Compound & Symmetry & System & Theory & Result \\
\hline
IrRh$_2$Te$_3$S$_6$ & C2/m & - & DFT-PBEsol & volume per atom 20.7 Å^3/atom \\
MoNb4CN4 & P3m1 & - & MACE-MPA-0 (machine-learned potential) & bulk modulus K 364 GPa \\
Hf$_2$SiGeO$_8$ & I$\bar{4}$m2 & - & r²SCAN+D3(BJ)-ATM & volume per atom 11.2 Å^3/atom \\
TiWPtAl$_3$ & Amm2 & -3% uniaxial deformation along [010] & DFT-PBEsol & calculated E$_g$ 0.00 eV \\